Simulation summary

Ga4Al2P3Sb3 (Cm), Si substituting for Al (next to 4 Sb), 25% Si by r²SCAN -> unit cell dimension a 13.47 angstrom, b 4.154 angstrom, c-axis length 11.49 angstrom, avg. dopant–NN distance (4 neighbors) 2.575 angstrom, lattice volume change on a per-atom basis -0.246 %